DFT results

When an O atom (bonded to 2 In and 1 Zn; 3.63 Å from the defect) at an O vacancy holding two H (charge +2; as one H on metal and a hydroxyl; the missing O was bonded to 1 In and 3 Zn; nearest metals Zn at 1.9 Å, In at 1.9 Å, Zn at 2.0 Å, Zn at 3.1 Å and Zn at 3.2 Å) in low-density amorphous structure of InGaZnO4 at 4.75 grams per cubic centimetre is calculated with r2SCAN (remark: not checked against measurements; a learned potential made the glass; without the cell's charged background, about 0.2 eV higher per unit of positive charge; with the core hole its sign may differ), the initial-state O 1s core-level shift (CLS) from the mean O binding energy in the defect-free film is -0.20 eV and the O 1s binding energy shift in the initial-state approximation, relative to the same atom without the defect is 0.40 eV.